{"formula": "Cl-capped silicon (100)-(2×1) surface, one Cl on each atom of the dimers", "case": "reaction Mo(CO)6 → Mo(CO)5* + CO, 1.18 nm² surface unit cell", "xc": "HSE06-D3(BJ)//r2SCAN+rVV10 with a ωB97M-V cluster correction", "remark": "r2SCAN+rVV10 missed its lab check on barriers", "TS energy relative to separated reactants [eV]": 1.01}
{"formula": "clean Ru(0001)", "case": "reaction Ru(PhEt)(Et-chd) → Ru(PhEt)* + Et-chd* (Ru(PhEt)(Et-chd) = (1-ethyl-1,4-cyclohexadiene)(ethylbenzene)ruthenium) at a full inhibitor layer of butanal (bound by butanal → C4H7O* + ½ H2; 3.8 per nm²), 1.57 nm² surface unit cell", "xc": "r2SCAN+rVV10", "remark": "not checked against measurements; a surface atom is drawn up, over an unknown barrier; from a constrained structure, not a true saddle; its electronic state is in doubt; the inhibitors move aside, over an unknown barrier", "TS energy relative to separated reactants [eV]": 4.60, "transition-state energy relative to the adsorbed state [eV]": 5.52, "shift of the transition-state energy by the inhibitor, inhibited less uninhibited surface, each at its best site [eV]": 6.71}
{"formula": "bare W(110)", "case": "reaction Ru(EtCp)2 → C14H17Ru* + H* (by C-H scission; Ru(EtCp)2 = bis(ethylcyclopentadienyl)ruthenium) at a full inhibitor layer of aniline (bound by aniline → C6H6N* + ½ H2; 2.0 per nm²), less one molecule per cell,, 1.48 nm² cell", "xc": "r2SCAN+rVV10", "remark": "not checked against measurements", "TS energy relative to separated reactants [eV]": -2.94, "transition-state energy relative to the adsorbed state [eV]": 0.41, "shift of the transition-state energy by the inhibitor, inhibited less uninhibited surface, each at its best site [eV]": 1.08, "reaction energy from the separated reactants to the adsorbed products [eV]": -3.91}
{"formula": "non-crystalline SiO2 with 4.1 surface OH groups per square nanometer", "case": "reaction O-[C2H6ClSi]* + MoO2Cl2 → O-MoOCl2(O[C2H6ClSi])* at a full inhibitor layer of dichlorodimethylsilane (bound by SiMe2Cl2 + H* → SiC2H6Cl* + HCl; 2.8 per nm²), less one molecule per cell,, 1.45 nm² surface unit cell", "xc": "rev-vdW-DF2//r2SCAN+rVV10", "remark": "not checked against measurements; an unconfirmed saddle; one patch of a glass that a learned potential made; the slab has a lower form", "TS energy relative to separated reactants [eV]": 1.36, "transition-state energy relative to the adsorbed state [eV]": 1.87}
{"formula": "clean Mo(110)", "case": "reaction [C6H5N]H* + Hf(NMe2)4 → [C6H5N]Hf(NMe2)3* + HNMe2 (Hf(NMe2)4 = tetrakis(dimethylamido)hafnium) at a full inhibitor layer of aniline (bound by aniline → C6H6N* + ½ H2; 2.6 per nm²), 1.54 nm² surface unit cell", "xc": "rev-vdW-DF2//r2SCAN+rVV10", "remark": "not checked against measurements", "TS energy relative to separated reactants [eV]": 0.83, "transition-state energy relative to the adsorbed state [eV]": 1.58, "reaction energy from the separated reactants to the adsorbed products [eV]": -0.34, "overall energy change of reaction from isolated reactants to isolated products [eV]": -0.17}
{"formula": "hydroxylated m-ZrO2(-111), bridging OH coverage 4.5 nm⁻²", "case": "reaction [C5H7O2]* + Ru(tmm)(CO)3 → [C5H7O2]Ru(tmm)(CO)2* + CO (Ru(tmm)(CO)3 = tricarbonyl(trimethylenemethane)ruthenium) at a full inhibitor layer of acetylacetone (enol) (bound by Hacac + OH* → C5H7O2* + H2O; 3.0 per nm²), 1.33 nm² surface unit cell", "xc": "optB88-vdW//r2SCAN+rVV10", "remark": "not checked against measurements; from a constrained structure, not a true saddle", "TS energy relative to separated reactants [eV]": 4.39, "transition-state energy relative to the adsorbed state [eV]": 5.01}
{"formula": "amorphous Si3N4 with 4.3 NH2 and 4.3 NH per nm²", "case": "reaction [C2F3O2]* + HfCp(NMe2)3 → NMe2* + [C2F3O2]Hf(C5H5)(NMe2)2 (HfCp(NMe2)3 = (cyclopentadienyl)tris(dimethylamido)hafnium) at a full inhibitor layer of CF3COOH (bound by CF3COOH + NH2* → C2O2F3* + NH3; 3.4 per nm²), 1.16 nm² cell", "xc": "HSE06-D3(BJ)//r2SCAN+rVV10", "remark": "not checked against measurements; a higher saddle may lie on the way; its edge-sharing tetrahedra may be unusually reactive; one patch of a glass that a learned potential made; the slab has a lower form", "TS energy relative to separated reactants [eV]": 2.61, "transition-state energy relative to the adsorbed state [eV]": 3.21}
{"formula": "non-crystalline HfO2 with 6.7 surface OH groups per square nanometer", "case": "reaction Ru(tmm)(CO)3 → Ru(tmm)(CO)2* + CO (Ru(tmm)(CO)3 = tricarbonyl(trimethylenemethane)ruthenium) at a full inhibitor layer of acetylacetone (enol) (bound by Hacac + OH* → C5H7O2* + H2O; 3.3 per nm²), 1.19 nm² surface unit cell", "xc": "r2SCAN+rVV10", "remark": "not checked against measurements; from a constrained structure, not a true saddle; one patch of a glass that a learned potential made", "TS energy relative to separated reactants [eV]": 3.61, "transition-state energy relative to the adsorbed state [eV]": 4.15, "shift of the transition-state energy by the inhibitor, inhibited less uninhibited surface, each at its best site [eV]": 2.90}
{"formula": "bare Cu(111)", "case": "reaction Ru(dmbd)(CO)3 → Ru(CO)3* + dmbd* (Ru(dmbd)(CO)3 = tricarbonyl(2,3-dimethylbutadiene)ruthenium) at a full inhibitor layer of butylphosphonic acid (bound by BuPO3H2 → PC4H10O3* + ½ H2; 5.4 per nm²), 1.48 nm² cell", "xc": "rev-vdW-DF2//r2SCAN+rVV10", "remark": "not checked against measurements; a surface atom is drawn up, over an unknown barrier; its electronic state is in doubt; the top may be a constrained point on the way into the layer", "TS energy relative to separated reactants [eV]": 3.22}
{"formula": "non-crystalline TiO2 with 4.1 surface OH groups per square nanometer", "case": "reaction MoCl5 → MoCl4* + Cl* at a full inhibitor layer of butanethiol (bound by BuSH + OH* → C4H9S* + H2O; 2.7 per nm²), 1.46 nm² surface unit cell", "xc": "optB88-vdW//r2SCAN+rVV10", "remark": "not checked against measurements; from a constrained structure, not a true saddle; one patch of a glass that a learned potential made", "TS energy relative to separated reactants [eV]": -0.59, "transition-state energy relative to the adsorbed state [eV]": 1.08, "shift of the transition-state energy by the inhibitor, inhibited less uninhibited surface, each at its best site [eV]": 0.70}
{"formula": "non-crystalline Al2O3 with 7.2 surface OH groups per square nanometer", "case": "reaction [C2H3O2]* + MoCp2H2 → H* + [C2H3O2]MoH(C5H5)2* (MoCp2H2 = bis(cyclopentadienyl)dihydridomolybdenum) at a full inhibitor layer of acetic acid (bound by AcOH + OH* → C2H3O2* + H2O; 5.4 per nm²), 1.11 nm² surface unit cell", "xc": "optB88-vdW//r2SCAN+rVV10", "remark": "not checked against measurements; a higher saddle may lie on the way; an unconfirmed saddle; one patch of a glass that a learned potential made; other bonds change too; the reference layer relaxed to a lower form; the slab has a lower form", "TS energy relative to separated reactants [eV]": 2.48, "transition-state energy relative to the adsorbed state [eV]": 3.27}
{"formula": "phosphosilicate glass (PSG) with P:Si = 1:8 (Si32P4O74 model)", "case": "reaction P-O + HF → P-F + H-O of one molecule with one P-O bond, averaged over 3 representative bonds", "xc": "PBE0-D3(BJ) on r2SCAN+rVV10 geometries", "remark": "barely checked against measurements; the glass is a bond-switching model; probably about 0.2 eV too low, to judge by coupled cluster on molecules; the H passes by way of another atom; at some sites a higher saddle may lie on the way", "TS energy (relative to the isolated molecule and bare glass) [eV]": 1.05, "ETS − E(lowest state of the molecule beside the bond) [eV]": 1.45}
{"formula": "hydrogenated amorphous silicon carbide (SiC:H) with 42% H (modelled as Si40C44H60)", "case": "reaction Si-C + H2O → Si-OH + H-C of one molecule with one Si-C bond, at one 1.92 Å bond picked for a low transition state, with the attacked Si bonded to 1 H and 3 C, and the leaving C to 4 Si at angles of 82°, 110° and 130° to the bond", "xc": "PBE0-D3(BJ) on r2SCAN+rVV10 geometries", "remark": "barely checked against measurements; the glass is a bond-switching model; probably about 0.2 eV too low, to judge by coupled cluster on molecules", "TS energy (relative to the isolated molecule and bare glass) [eV]": 1.00, "ETS − E(lowest state of the molecule beside the bond) [eV]": 0.97}
{"formula": "hydrogenated amorphous silicon carbonitride (SiCN:H) with 39% H (modelled as Si36N22C28H54)", "case": "reaction Si-N + H2S → Si-SH + H-N of one molecule with one Si-N bond, at one 1.77 Å bond picked for a low transition state, with the attacked Si bonded to 2 N and 2 C, and the leaving N to 1 H and 2 Si at angles of 116° and 118° to the bond", "xc": "r2SCAN+rVV10", "remark": "barely checked against measurements; the glass is a bond-switching model; probably about 0.2 eV too low, to judge by coupled cluster on molecules; the highest of 2 saddles; the attacked bond doesn't fully break; a higher saddle may lie on the way", "TS energy (relative to the isolated molecule and bare glass) [eV]": 0.13, "ETS − E(lowest state of the molecule beside the bond) [eV]": 0.56}
{"formula": "clean (001) surface of C54-type TiSi2", "case": "reaction Hf(NMe2)4 → Hf(NMe2)3* + NMe2* (Hf(NMe2)4 = tetrakis(dimethylamido)hafnium) at a full inhibitor layer of butanal (bound by butanal → C4H7O* + H*; 3.8 per nm²), less one molecule per cell,, 1.57 nm² surface unit cell", "xc": "optB88-vdW//r2SCAN+rVV10", "remark": "not checked against measurements; from a constrained structure, not a true saddle; the inhibitors move aside, over an unknown barrier; the slab has a lower form", "TS energy relative to separated reactants [eV]": 0.65, "transition-state energy relative to the adsorbed state [eV]": 1.96, "shift of the transition-state energy by the inhibitor, inhibited less uninhibited surface, each at its best site [eV]": 3.36}
{"formula": "pristine TiN(100)", "case": "reaction [C4H9S]* + Mo(cht)(CO)3 → [C4H9S]Mo(cht)(CO)2* + CO (Mo(cht)(CO)3 = tricarbonyl(cycloheptatriene)molybdenum) at a full inhibitor layer of butanethiol (bound by BuSH → C4H9S* + ½ H2; 5.6 per nm²), less one molecule per cell,, 1.78 nm² surface unit cell", "xc": "r2SCAN+rVV10", "remark": "not checked against measurements; a higher saddle may lie on the way; from a constrained structure, not a true saddle; the reference layer relaxed to a lower form; the true top may be higher", "TS energy relative to separated reactants [eV]": 2.37, "transition-state energy relative to the adsorbed state [eV]": 2.94}